| formula | symmetry | method | me* [m_e] |
|---|---|---|---|
| CsRbIn₂O₄ | #82 | DFT (LDA) | 0.33 |
| Al₃PAs₂ | #156 | r2SCAN-L | 0.34 |